Compound; Case; Functional; Remark; D_0 [eV]
the gas-phase dissociation GaBr3(SMe2) → GaBr2(SMe2) + Br; -; ωB97M-V//ωB97X-D3(BJ); not checked against measurements; 3.68
gas-phase dissociation Nb(OEt) → Nb + OEt; -; CCSD(T)//ωB97X-D3(BJ); "not checked against measurements; a structure keeps a stray imaginary mode"; 4.32
gas-phase dissociation PdCl2(PMe3) → PdCl2 + PMe3; -; r2SCAN-D4//ωB97X-D3(BJ); not checked against measurements; 3.12
gas-phase dissociation Ca(allyl)2 → Ca(allyl) + allyl; -; r2SCAN-D4//ωB97X-D3(BJ); not checked against measurements; 2.43
gas-phase dissociation TaF4(OiPr) → TaF3(OiPr) + F; -; B2GP-PLYP-D3(BJ)//ωB97X-D3(BJ); not checked against measurements; 6.11
gas-phase dissociation AsH2(vinyl) → AsH2 + C2H3; -; CCSD(T)//ωB97X-D3(BJ); not checked against measurements; 3.00
gas-phase dissociation Sn(O)Me2 → SnMe2 + O; -; r2SCAN-D4//ωB97X-D3(BJ); not checked against measurements; 3.80
reaction MoO2H2(g) → Mo(O)H2(g) + O(g); -; PBE0-D3(BJ)//ωB97X-D3(BJ); not checked against measurements; 6.29
gas-phase dissociation AlH3(thf) → AlH3 + THF; thf: tetrahydrofuran; B2GP-PLYP-D3(BJ)//ωB97X-D3(BJ); not checked against measurements; 1.07
gas-phase dissociation Ir(acac)(CO)2 → Ir(CO)2 + acac; acac: acetylacetonato; PBE0-D3(BJ)//ωB97X-D3(BJ); not checked against measurements; 4.52
gas-phase dissociation MoCp(NO) → MoCp + NO; -; PBE0-D3(BJ)//ωB97X-D3(BJ); "not checked against measurements; a ground state's spin is unsure"; 3.50
the gas-phase dissociation Co(CO)3(NO) → Co(CO)2(NO) + CO; -; B2GP-PLYP-D3(BJ)//ωB97X-D3(BJ); not checked against measurements; 1.64